With r2SCAN+rVV10, we obtain for Cs2TiSe2S (P-1) a V/N of 37.1 A^3/atom.
With r2SCAN, we obtain for Ti2Te3 (C2/m) a volume dependence of the magnetic moment, ∂ln m/∂ln V of 0.71 and a bulk modulus of elasticity of 45.8 GPa.
With r2SCAN+rVV10, we obtain for YRhBi2 (P4/nmm) a DOS(EF) (with SOC) of 0.48 per eV per atom.
With r2SCAN shifted to the HSE06 gap, we obtain for NaBaP3O9 (P212121) a real part of the refractive index for E ∥ a at 589 nm of 1.59, a refractive index along the b axis at 589 nm of 1.58 and a refractive index along the c axis at 589 nm of 1.59.